Calculated properties

When InGa3P3Sb (space group R3m) (+0.5% biaxial strain in the (0001) plane) is calculated with r2SCAN, the computed band gap is 0.0 eV. We ran LDA on KTlS2 (space group I4/mcm, #140) and found that its formation enthalpy is -0.8 eV/atom.